Computed values

At the GGA-PBEsol level, rhombohedral NbY2KO6 (R3, no. 146) shows a ΔEf of -3.05 eV atom⁻¹.

At the PET-OMAD-S (machine-learned potential) level, rhombohedral Hg3S2Te (R3m, no. 160) shows a ΔEf of -0.14 eV atom⁻¹.

According to rSCAN, cubic RhTi3 (Pm-3m, no. 221) has a ΔEf of -0.29 eV atom⁻¹.

At the rev-vdW-DF2 level, rhombohedral ordered Cd0.8Mg0.2S0.6Te0.4 (R3m, no. 160) (remark: doubtful: it includes the strain energy of another functional's geometry) shows a ΔEf of -0.69 eV atom⁻¹.

According to TM, KRhSe2 (R-3m) has a ΔEf of -0.75 eV atom⁻¹.

At the GGA-PBEsol level, orthorhombic Ru5Ta2W (Fmm2, no. 42) shows a ΔEf of -0.12 eV atom⁻¹.

According to MS-B86bl, tetragonal Cu2RhSc (P4/mmm, no. 123) has a ΔEf of -0.45 eV atom⁻¹.

At the PET-OMat-S (machine-learned potential) level, defect chalcopyrite In2ZnTe4 shows a ΔEf of -0.39 eV atom⁻¹.

According to rev-vdW-DF2, rhombohedral ordered GeS0.25Se0.75 (R-3m, no. 166) (remark: doubtful: it includes the strain energy of another functional's geometry) has a ΔEf of -0.30 eV atom⁻¹.

At the rev-vdW-DF2 level, rhombohedral ordered AlP0.4Sb0.6 (R3m, no. 160) (remark: doubtful: it includes the strain energy of another functional's geometry) shows a ΔEf of -0.28 eV atom⁻¹.

At the PET-OMat-S (machine-learned potential) level, tetragonal AlAuTe2 (I-42d, no. 122) shows a ΔEf of -0.30 eV atom⁻¹.

According to vdW-DF-cx, cubic Rh2Mg (Fd-3m, no. 227) (remark: doubtful: it includes the strain energy of another functional's geometry) has a ΔEf of -0.20 eV atom⁻¹.

According to r2SCAN+D3(BJ), tetragonal ordered MgGe0.5Si0.5N2 (I-4, no. 82) has a ΔEf of -1.08 eV atom⁻¹.

According to HSE, monoclinic Al2GaBN4 (Pm, no. 6) has a ΔEf of -0.99 eV atom⁻¹.

At the GGA-PBEsol level, monoclinic Na6H4IBr (C2/m, no. 12) shows a ΔEf of -0.57 eV atom⁻¹.

At the r²SCAN level, monoclinic NbScO4 (C2/m, no. 12) shows a ΔEf of -3.35 eV atom⁻¹.

At the PET-OMAD-S (machine-learned potential) level, hexagonal Ru5Ti3 (P-6m2, no. 187) shows a ΔEf of -0.13 eV atom⁻¹.

According to MS2, rhombohedral VCu3O3Te (R3m, no. 160) (remark: doubtful: it includes the strain energy of another functional's geometry) has a ΔEf of -0.83 eV atom⁻¹.

According to PET-OMAD-S (machine-learned potential), monoclinic ordered Hg0.25Zn0.75S (Cm, no. 8) has a ΔEf of -0.65 eV atom⁻¹.

According to r²SCAN, orthorhombic TaY3S7 (Cmcm, no. 63) has a ΔEf of -1.92 eV atom⁻¹.

According to GGA-PBEsol, orthorhombic Bi2YLaO4Se2 (Amm2, no. 38) has a ΔEf of -2.08 eV atom⁻¹.

According to HSE, hexagonal IrZrP (P-62m, no. 189) has a ΔEf of -1.29 eV atom⁻¹.

According to r2SCAN+rVV10, monoclinic Pt3GeSe4Te4 (Cm, no. 8) has a ΔEf of -0.35 eV atom⁻¹.

At the DFT-LDA level, A15 PtNb3 shows a ΔEf of -0.43 eV atom⁻¹.